{"formula": "MnRhAs", "sg": "#189", "xc": "DFT (r2SCAN)", "spin polarisation P of the electric current [%]": 0.0, "min. plasma freq. over all directions [eV]": 2.33, "maximum plasma frequency over all directions [eV]": 2.69, "ρλ product [10⁻¹⁶ Ω m²]": 22.8, "ρλ along the best axis [10⁻¹⁶ Ω m²]": 21.8, "ρ0λ along the worst transport axis [10⁻¹⁶ Ω m²]": 25.1}
{"formula": "CaNi2Pt3", "sg": "#191", "xc": "DFT (r2SCAN)", "spin polarisation P of the electric current [%]": 0.0, "min. plasma freq. over all directions [eV]": 3.15, "maximum plasma frequency over all directions [eV]": 3.97, "ρλ product [10⁻¹⁶ Ω m²]": 15.4, "ρλ along the best axis [10⁻¹⁶ Ω m²]": 14.0, "ρ0λ along the worst transport axis [10⁻¹⁶ Ω m²]": 19.0}
{"formula": "MnAg2P2", "sg": "P-3m1", "xc": "DFT (r2SCAN)", "spin polarisation P of the electric current [%]": 53, "min. plasma freq. over all directions [eV]": 4.60, "maximum plasma frequency over all directions [eV]": 5.05, "ρλ product [10⁻¹⁶ Ω m²]": 14.7, "ρλ along the best axis [10⁻¹⁶ Ω m²]": 13.9, "ρ0λ along the worst transport axis [10⁻¹⁶ Ω m²]": 16.6}
{"formula": "LaCo3Ni2", "sg": "#191", "xc": "DFT (r2SCAN)", "spin polarisation P of the electric current [%]": 20, "min. plasma freq. over all directions [eV]": 4.29, "maximum plasma frequency over all directions [eV]": 4.29, "ρλ product [10⁻¹⁶ Ω m²]": 10.6, "ρλ along the best axis [10⁻¹⁶ Ω m²]": 10.3, "ρ0λ along the worst transport axis [10⁻¹⁶ Ω m²]": 11.3}